Q: What does HSE06 on r²SCAN geometries give for a Zn atom (bonded to 4 O; 3.63 Å from the defect) at an O vacancy (charge +2; the missing O was bonded to 4 Zn; nearest metals Zn at 1.8 Å, Zn at 1.9 Å, Zn at 2.0 Å, Zn at 2.1 Å and Zn at 3.0 Å) in a-InZnO (In:Zn = 1:3) (remark: such values missed their lab check; a learned potential made the glass; the sign means little, as η is near 1)?
A: The ⁶⁷Zn NMR quadrupolar coupling parameter C_Q is 17.7 MHz.